Computed values

The reaction O-H* + Ru(tmm)(CO)3 → O-Ru(CO)3(tmm·H)* (Ru(tmm)(CO)3 = tricarbonyl(trimethylenemethane)ruthenium) at a full inhibitor layer of butyl(dimethylamino)dimethylsilane (bound by SiMe2(nBu)(NMe2) + H* → SiC6H15* + C2H7N; 2.1 per nm²) on a-SiO2 with a surface OH coverage of 4.1 per nm² (1.45 nm² cell, gas at 10 Pa) was studied in transition-state theory on optB88-vdW//r2SCAN+rVV10 (remark: not checked against measurements; from a constrained structure, not a true saddle; one patch of a glass that a learned potential made; the slab has a lower form; with estimated vibrations), where its Arrhenius activation energy of the reaction from the adsorbed state (250 °C) equals 1.29 eV, its log10 of the rate constant of the reaction from the adsorbed state in s⁻¹ (250 °C) equals -0.5, its log10 of the reverse rate constant in s⁻¹ (250 °C) equals 5.8 and its log10 of the forward rate per site in s⁻¹, ignoring the reverse reaction (250 °C) equals -9.3.
The reaction O-H* + Ti(NMe2)4 → O-Ti(NMe2)3* + HNMe2 (Ti(NMe2)4 = tetrakis(dimethylamido)titanium) at a full inhibitor layer of acetic acid (bound by AcOH + OH* → C2H3O2* + H2O; 4.1 per nm²), less one molecule per cell, on a-TiO2 with a surface OH coverage of 4.1 per nm² (1.46 nm² cell, gas at 10 Pa) was studied in transition-state theory on rev-vdW-DF2//r2SCAN+rVV10 (remark: not checked against measurements; from a constrained structure, not a true saddle; one patch of a glass that a learned potential made; with estimated vibrations), where its Arrhenius activation energy of the reaction from the adsorbed state (250 °C) equals 0.16 eV, its log10 of the rate constant of the reaction from the adsorbed state in s⁻¹ (250 °C) equals 6.1, its log10 of the reverse rate constant in s⁻¹ (250 °C) equals -1.3 and its log10 of the reaction probability per collision (250 °C) equals -6.8.
Within transition-state theory on rev-vdW-DF2//r2SCAN+rVV10, the reaction MoOF4 → MoF4* + O* at a full inhibitor layer of butanethiol (bound by BuSH → C4H9* + S* + ½ H2; 2.7 per nm²) on clean (110) surface of tungsten (1.48 nm² cell, gas at 10 Pa) (remark: not checked against measurements; an unconfirmed saddle; the inhibitors move aside, over an unknown barrier; with estimated vibrations) is found to have a Arrhenius activation energy of the reaction from the adsorbed state (400 °C) of 0.66 eV, a log10 of the rate constant of the reaction from the adsorbed state in s⁻¹ (400 °C) of 8.3, a log10 of the reverse rate constant in s⁻¹ (400 °C) of 9.9 and a log10 of the forward rate per site in s⁻¹, ignoring the reverse reaction (400 °C) of 4.2.
The reaction Ru(EtCp)2 → C14H17Ru* + H* (by C-H scission; Ru(EtCp)2 = bis(ethylcyclopentadienyl)ruthenium) at a full inhibitor layer of acetylacetone (enol) (bound by Hacac → C5H7O2* + ½ H2; 2.7 per nm²), less one molecule per cell, on clean (111) surface of copper (1.48 nm² cell, gas at 10 Pa) was studied in transition-state theory on r2SCAN+rVV10 (remark: not checked against measurements; the inhibitors move aside, over an unknown barrier; with estimated vibrations), where its Arrhenius activation energy of the reaction from the adsorbed state (250 °C) equals 1.63 eV, its log10 of the prefactor of the reaction from the adsorbed state in s⁻¹ (250 °C) equals 13.9, its log10 of the rate constant of the reaction from the adsorbed state in s⁻¹ (250 °C) equals -1.8, its log10 of the reverse rate constant in s⁻¹ (250 °C) equals 8.5 and its log10 of the reaction probability per collision (250 °C) equals -11.2.
The reaction MoO2Cl2 → MoO2Cl2* (between the inhibitors) at a full inhibitor layer of trimethoxy(propyl)silane (bound by Si(nPr)(OMe)3 → SiC5H13O2* + CH2O* + ½ H2; 2.0 per nm²) on clean (110) surface of molybdenum (1.54 nm² cell, gas at 10 Pa) was studied in transition-state theory on optB88-vdW//r2SCAN+rVV10 (remark: not checked against measurements; from a constrained structure, not a true saddle; the adsorbed precursor is ionized, so this holds only at about one per cell; the top may be a constrained point on the way into the layer; with estimated vibrations), where its Arrhenius activation energy of the reaction from the adsorbed state (400 °C) equals 0.11 eV and its log10 of the rate constant of the reaction from the adsorbed state in s⁻¹ (400 °C) equals 11.0.
Within transition-state theory on optB88-vdW//r2SCAN+rVV10, the reaction MoO2Cl2 → MoO2Cl* + Cl* on Co native oxide surface model: wurtzite CoO(0001), 5.7 OH/nm², all bridging (1.40 nm² cell, gas at 10 Pa) (remark: r2SCAN+rVV10 missed its lab check on sticking probabilities; includes a rearrangement of the surface; other bonds change too; this method nearly closes the oxide's gap) is found to have a Arrhenius activation energy of the reaction from the adsorbed state (250 °C) of 0.57 eV, a log10 of the rate constant of the reaction from the adsorbed state in s⁻¹ (250 °C) of 7.4 and a log10 of the forward rate per site in s⁻¹, ignoring the reverse reaction (250 °C) of 4.2.
The reaction EtSH → SEt* + H* (by S-H scission, on the surface's metal atoms; EtSH = ethanethiol) on TiN (100), bare (1.16 nm² cell, gas at 10 Pa) was studied in transition-state theory on optB88-vdW//r2SCAN+rVV10 (remark: r2SCAN+rVV10 missed its lab check on sticking probabilities; a structure isn't fully relaxed), where its Arrhenius activation energy of the reaction from the adsorbed state (250 °C) equals 0.52 eV, its log10 of the rate constant of the reaction from the adsorbed state in s⁻¹ (250 °C) equals 8.0, its log10 of the reverse rate constant in s⁻¹ (250 °C) equals 4.9 and its log10 of the reaction probability per collision (250 °C) equals -1.3.
The reaction [C4H11O3Si]* + Mo(CO)6 → [C4H11O3Si]Mo(CO)5* + CO at a full inhibitor layer of butyltrihydroxysilane (bound by Si(nBu)(OH)3 + NH2* → SiC4H11O3* + NH3; 3.4 per nm²), less one molecule per cell, on amorphous Si3N4 with 4.3 NH2 and 4.3 NH per nm² (1.16 nm² cell, gas at 10 Pa) was studied in transition-state theory on optB88-vdW//r2SCAN+rVV10 (remark: not checked against measurements; an unconfirmed saddle; its edge-sharing tetrahedra may be unusually reactive; one patch of a glass that a learned potential made; the reference layer relaxed to a lower form; the slab has a lower form; with estimated vibrations), where its Arrhenius activation energy of the reaction from the adsorbed state (250 °C) equals 1.39 eV, its log10 of the rate constant of the reaction from the adsorbed state in s⁻¹ (250 °C) equals -1.8, its log10 of the reverse rate constant in s⁻¹ (250 °C) equals 6.9 and its log10 of the reaction probability per collision (250 °C) equals -8.6.
The reaction OH* + AcOH → OAc* + H2O (AcOH = acetic acid) on a-Al2O3 with a surface OH coverage of 7.2 per nm² (1.11 nm² cell, gas at 10 Pa) was studied in transition-state theory on rev-vdW-DF2//r2SCAN+rVV10 (remark: this method missed its lab check on sticking probabilities; includes a surface proton's move; one patch of a glass that a learned potential made; the slab has a lower form; with estimated vibrations), where its Arrhenius activation energy of the reaction from the adsorbed state (250 °C) equals 0.58 eV and its log10 of the rate constant of the reaction from the adsorbed state in s⁻¹ (250 °C) equals 7.9.
Within transition-state theory on optB88-vdW//r2SCAN+rVV10, the reaction Ru(EtCp)2 → C14H17Ru* + H* (by C-H scission; Ru(EtCp)2 = bis(ethylcyclopentadienyl)ruthenium) at a full inhibitor layer of iodoethane (bound by EtI → C2H4* + I* + ½ H2; 2.5 per nm²) on clean (0001) surface of ruthenium (1.57 nm² cell, gas at 10 Pa) (remark: not checked against measurements; the inhibitors move aside, over an unknown barrier; with estimated vibrations) is found to have a Arrhenius activation energy of the reaction from the adsorbed state (250 °C) of 1.18 eV, a log10 of the rate constant of the reaction from the adsorbed state in s⁻¹ (250 °C) of 1.5, a log10 of the reverse rate constant in s⁻¹ (250 °C) of 8.8 and a log10 of the reaction probability per collision (250 °C) of -7.7.
Within transition-state theory on HSE06-D3(BJ)//r2SCAN+rVV10, the reaction O-[C3H9Si]* + MoCl5 → O-MoCl4* + [C3H9Si]Cl at a full inhibitor layer of (dimethylamino)trimethylsilane (bound by SiMe3(NMe2) + H* → SiC3H9* + C2H7N; 3.0 per nm²) on hydroxylated monoclinic ZrO2(-111) with 4.5 bridging OH nm⁻² (1.33 nm² cell, gas at 10 Pa) (remark: not checked against measurements; a higher saddle may lie on the way; a surface atom is drawn up, over an unknown barrier; an unconfirmed saddle; other bonds change too; with estimated vibrations) is found to have a Arrhenius activation energy of the reaction from the adsorbed state (400 °C) of 0.41 eV, a log10 of the rate constant of the reaction from the adsorbed state in s⁻¹ (400 °C) of 8.9, a log10 of the reverse rate constant in s⁻¹ (400 °C) of -0.9 and a log10 of the reaction probability per collision (400 °C) of -4.6.
Within transition-state theory on HSE06-D3(BJ)//r2SCAN+rVV10, the reaction N-H* + HfCp2Cl2 → N-Hf(C5H5)2Cl* + HCl (HfCp2Cl2 = dichlorobis(cyclopentadienyl)hafnium) on AlN(0001) with 75% of the surface Al atoms bearing NH2 and 25% bearing NH3 (1.00 nm² cell, gas at 10 Pa) (remark: r2SCAN+rVV10 missed its lab check on sticking probabilities; a higher saddle may lie on the way; an upper limit; the polar slab has an unscreened field) is found to have a Arrhenius activation energy of the reaction from the adsorbed state (250 °C) of 1.69 eV, a log10 of the rate constant of the reaction from the adsorbed state in s⁻¹ (250 °C) of -3.9 and a log10 of the reaction probability per collision (250 °C) of -14.8.
Within transition-state theory on r2SCAN+rVV10, the reaction Si-H* + Hf(NMe2)4 → Si-Hf(NMe2)3* + HNMe2 (Hf(NMe2)4 = tetrakis(dimethylamido)hafnium) on 4H-SiC(0001) slab with every top-layer silicon atom terminated by one hydrogen atom (0.98 nm² cell, gas at 10 Pa) (remark: this method missed its lab check on sticking probabilities; from a constrained structure, not a true saddle; on the hexagonally stacked one of this polytype's two terraces; with estimated vibrations) is found to have a Arrhenius activation energy of the reaction from the adsorbed state (250 °C) of 0.94 eV, a log10 of the prefactor of the reaction from the adsorbed state in s⁻¹ (250 °C) of 9.9, a log10 of the rate constant of the reaction from the adsorbed state in s⁻¹ (250 °C) of 0.9 and a log10 of the reaction probability per collision (250 °C) of -13.6.
Within transition-state theory on rev-vdW-DF2//r2SCAN+rVV10, the reaction O-H* + MoO2Cl2 → O-MoO2Cl* + HCl at a full inhibitor layer of (dimethylamino)trimethylsilane (bound by SiMe3(NMe2) + H* → SiC3H9* + C2H7N; 2.7 per nm²) on amorphous MoO3 with 4.1 OH per nm² (a model of molybdenum's native oxide) (1.46 nm² cell, gas at 10 Pa) (remark: not checked against measurements; a surface atom is drawn up, over an unknown barrier; from a constrained structure, not a true saddle; one patch of a glass that a learned potential made; the products lie above the transition state; with estimated vibrations) is found to have a Arrhenius activation energy of the reaction from the adsorbed state (400 °C) of 0.29 eV, a log10 of the rate constant of the reaction from the adsorbed state in s⁻¹ (400 °C) of 11.0 and a log10 of the reaction probability per collision (400 °C) of -5.2.
The reaction O-H* + MoO2Cl2 → O-MoO2Cl* + HCl at a full inhibitor layer of (dimethylamino)trimethylsilane (bound by SiMe3(NMe2) + H* → SiC3H9* + C2H7N; 2.5 per nm²), less one molecule per cell, on a-HfO2 with a surface OH coverage of 6.7 per nm² (1.19 nm² cell, gas at 10 Pa) was studied in transition-state theory on rev-vdW-DF2//r2SCAN+rVV10 (remark: not checked against measurements; one patch of a glass that a learned potential made; with estimated vibrations), where its Arrhenius activation energy of the reaction from the adsorbed state (400 °C) equals 0.68 eV, its log10 of the rate constant of the reaction from the adsorbed state in s⁻¹ (400 °C) equals 8.1, its log10 of the reverse rate constant in s⁻¹ (400 °C) equals 9.4 and its log10 of the reaction probability per collision (400 °C) equals -1.6.
Within transition-state theory on optB88-vdW//r2SCAN+rVV10, the reaction O-[C3H9Si]* + Hf(NMe2)4 → O-Hf(NMe2)3* + [C3H9Si]NMe2 (Hf(NMe2)4 = tetrakis(dimethylamido)hafnium) at a full inhibitor layer of (dimethylamino)trimethylsilane (bound by SiMe3(NMe2) + H* → SiC3H9* + C2H7N; 2.7 per nm²) on amorphous WO3 with 4.1 OH per nm² (a model of tungsten's native oxide) (1.46 nm² cell, gas at 10 Pa) (remark: not checked against measurements; a lower path may exist; a surface atom is drawn up, over an unknown barrier; an unconfirmed saddle; one patch of a glass that a learned potential made; with estimated vibrations) is found to have a Arrhenius activation energy of the reaction from the adsorbed state (250 °C) of 2.51 eV, a log10 of the rate constant of the reaction from the adsorbed state in s⁻¹ (250 °C) of -14.7, a log10 of the reverse rate constant in s⁻¹ (250 °C) of 1.6 and a log10 of the reaction probability per collision (250 °C) of -26.0.
The reaction Si-H* + AsH3 → Si-AsH2* + H2 on Si(110) surface with each topmost Si atom capped by one hydrogen atom (1.25 nm² cell, gas at 10 Pa) was studied in transition-state theory on HSE06-D3(BJ)//r2SCAN+rVV10 (remark: r2SCAN+rVV10 missed its lab check on sticking probabilities), where its Arrhenius activation energy of the reaction from the adsorbed state (250 °C) equals 2.01 eV, its log10 of the rate constant of the reaction from the adsorbed state in s⁻¹ (250 °C) equals -7.8, its log10 of the reverse rate constant in s⁻¹ (250 °C) equals -12.8 and its log10 of the reaction probability per collision (250 °C) equals -20.5.
The reaction Hf(NMe2)4 → C8H23HfN4* + H* (by C-H scission; Hf(NMe2)4 = tetrakis(dimethylamido)hafnium) at a full inhibitor layer of 3-hexyne (bound by hexyne → C6H9* + ½ H2; 3.0 per nm²), less one molecule per cell, on clean (111) surface of platinum (1.67 nm² cell, gas at 10 Pa) was studied in transition-state theory on r2SCAN+rVV10 (remark: not checked against measurements; with estimated vibrations), where its Arrhenius activation energy of the reaction from the adsorbed state (250 °C) equals 0.38 eV, its log10 of the prefactor of the reaction from the adsorbed state in s⁻¹ (250 °C) equals 9.2, its log10 of the rate constant of the reaction from the adsorbed state in s⁻¹ (250 °C) equals 5.6, its log10 of the reverse rate constant in s⁻¹ (250 °C) equals 6.6 and its log10 of the reaction probability per collision (250 °C) equals -3.6.